First-principles data

Formula & System & Theory & Remark & Electronic reaction energy [eV] & Reaction free energy with each gas at 1 bar (200 °C) [eV] & Reaction free energy with each gas at 1 bar (300 °C) [eV] & Reaction free energy with each gas at 1 bar (400 °C) [eV] \\
\hline
Mo(s) formation from Mo(CH$_2$CHCH$_2$)$_4$(g) and 12 HCOOH(g) with 24 CO(g) and 22 H$_2$(g) as by-products & - & r2SCAN+rVV10//rev-vdW-DF2 & this method missed its lab check, putting depositions too far uphill & 31.81 & 4.35 & -0.22 & -4.81 \\
reaction Rh(EtCp)(cod)(g) + 15 (CH3)2NNH2(g) → Rh(s) + 15 CH3NCH2(g) + 15 HCN(g) + 51/2 H2(g) & cod: 1,5-cyclooctadiene & rev-vdW-DF2 & this method missed its lab check, putting depositions too far uphill & 28.88 & -6.22 & -11.99 & -17.84 \\
overall reaction Ru(PF$_3$)$_5$(g) + 10 NH$_3$(g) → Ru(s) + 5 N$_2$(g) + 5 PH$_3$(g) + 15 HF(g) & - & rev-vdW-DF2 & this method missed its lab check, putting depositions too far uphill & 17.73 & 5.78 & 3.73 & 1.67 \\
reaction IrCp(CO)2(g) + 5 NH3(g) → Ir(s) + 5 HCN(g) + 2 CO(g) + 15/2 H2(g) & - & r2SCAN+rVV10//rev-vdW-DF2 & this method missed its lab check, putting depositions too far uphill & 12.45 & 5.11 & 3.97 & 2.80 \\